Computed values

Q: What does r2SCAN+rVV10 give for a surface N atom (bonded to 2 H and Si, and to B of the adsorbate; donating 2 H bonds to N; 0.1 Å below the adsorbate-free surface's top heavy atom) beside intact adsorbed BCl3 on β-Si3N4(0001) with 6.0 NH2 and 6.0 NH per nm² (coverage 0.67 per nm²)?
A: The shortest N–H bond is 1.03 Å, the max. N-H bond distance is 1.04 Å, the bond length d(N-Si) is 1.83 Å, the d(N–B_ads) is 1.57 Å and the minimum d(H···A) for hydrogen bonds donated to N is 1.85 Å.

Task: estimate the r2SCAN+rVV10 result for an N atom (in F4H2NW; bonded to 2 H and W) of the adsorbed product of the step O-WF5* + NH3 → O-WF4(NH2)* + HF (earlier: WF6 binds at O-H and loses F as HF) on (101) surface of α-cristobalite SiO<sub>2</sub> with a single-silanol density of 4.9 nm⁻² (θ = 0.61 nm⁻²) (remark: the product may have lower forms).
Answer: shortest N–H bond 1.01 Å, max. N-H bond distance 1.02 Å, bond length d(N-W) 1.92 Å and height h above the top non-H atom of the adsorbate-free slab 1.7 Å

Q: What does r2SCAN+rVV10 give for a surface N atom (bonded to 2 H and Al, and to Al of the adsorbate; donating an H bond to N; level with the adsorbate-free surface's top heavy atom; one of 3 alike) beside intact adsorbed AlCl3 on AlN(0001) with 75% NH<sub>2</sub> and 25% NH<sub>3</sub> on the top-layer Al sites (θ = 1.00 nm⁻²) (remark: the slab has an unscreened polarization field)?
A: The shortest N–H bond is 1.01 Å, the max. N-H bond distance is 1.02 Å, the bond length d(N-Al) is 1.89 Å, the d(N–Al_ads) is 2.05 Å and the H···A contact length of the donated hydrogen bond (A = N) is 2.37 Å.